DFT results

- monoclinic Hg2O4W in P2/c: r²SCAN+rVV10 net magnetic moment μ 0.00 Bohr magnetons per atom
- rhombohedral Ce3O12Sc4 in R3: DFT (r2SCAN) mean atomic volume 12.9 A^3/atom
- AgTiF6 in P21/c: DFT (r2SCAN) site magnetic moment (max.) 0.46 μB, magnetization 0.00 T, spin polarization ratio at the Fermi energy (absolute value) 0.0 %, lowest energy among non-FM spin configurations, referenced to FM -55 meV per magnetic atom
- K2Co(CO3)2 in P21: r²SCAN+rVV10 calculated min. direct gap 1.60 eV
- triclinic F4O3S2 in P1: r²SCAN+D4 mean atomic volume 13.7 A^3/atom
- orthorhombic CrS3 in Pnnm: DFT (r2SCAN) mass per unit volume 3.37 g/cm^3, cohesive energy per atom 3.70 eV per atom
- hexagonal Li5Sn in P6/mmm: DFT (r2SCAN) net magnetic moment μ 0.00 Bohr magnetons per atom
- triclinic ordered ReTe1.5S0.5 in P-1: r²SCAN+rVV10 E_form -0.27 eV per atom